First-principles data

fluorinated (111) surface of cubic bixbyite Y$_{2}$O$_{3}$ with 3.1 bridging F atoms per nm², surface Y atom (bonded to 4 O and 2 F, and to Cl of the adsorbate; 0.9 Å below the adsorbate-free surface's top heavy atom) beside reacted SiMe3Cl (split into C3H9Si (on O) and Cl (on Y)), surface coverage 0.52 nm⁻² / PBEsol ΔSCF on r2SCAN+rVV10 geometries (remark: its lab check passed, but had no case like this; other products may be lower; less sure for a transition metal in a compound) / binding energy offset of the yttrium 3d5/2 photoemission peak from the substrate's own peak: 0.67 eV